Calculated properties

Task: estimate the AK13 result for AsSeI in C2/m.
Answer: hole effective mass mh* harmonically averaged over directions 0.958 mₑ

Task: estimate the DFT (LDA) result for Fe3Co3PdNi5 in Pmm2, orthorhombic.
Answer: net magnetic moment μ 1.34 Bohr magnetons per atom